r²SCAN predicts that Sr2YNbO6 (C2/m) has a theoretical direct band gap deformation potential ∂E_g,dir/∂ln V of -3.03 eV and a K of 147 GPa.

r²SCAN gives V2AgTlO6 (C2/c) a theoretical direct band gap deformation potential ∂E_g,dir/∂ln V of 2.42 eV and a K of 43.2 GPa.

r²SCAN predicts that Sc3SbO7 (C2221) has a theoretical direct band gap deformation potential ∂E_g,dir/∂ln V of 1.50 eV and a K of 159 GPa.

r²SCAN predicts that Sr2SiS4 (P21/m) has a theoretical direct band gap deformation potential ∂E_g,dir/∂ln V of 2.62 eV and a K of 38.0 GPa.

r²SCAN predicts that CaBi6O20P4 (P-1) has a theoretical direct band gap deformation potential ∂E_g,dir/∂ln V of -2.85 eV and a K of 68.9 GPa.

r2SCAN+rVV10 gives C6H10N4O8S2Zn (P-1) a theoretical direct band gap deformation potential ∂E_g,dir/∂ln V of 1.56 eV and a K of 31.1 GPa.

r²SCAN predicts that Cu7La8O19 (C2/c) has a theoretical direct band gap deformation potential ∂E_g,dir/∂ln V of 2.08 eV, a log-log slope of magnetic moment versus volume of 0.40 and a K of 146 GPa.

r2SCAN+U gives ScFe2BiO6 (R3) a theoretical direct band gap deformation potential ∂E_g,dir/∂ln V of -0.41 eV, a log-log slope of magnetic moment versus volume of 0.15 and a K of 156 GPa.